Calculations on Ag6 K1 Li1 Se4 (Cm) with PET-OMAD-S (machine-learned potential) (remark: doubtful: the cell and its end members may not have kept one structure) yield a mixing energy relative to KAg3Se2 and LiAg3Se2 in the C2/m structure of 23.00 meV/atom.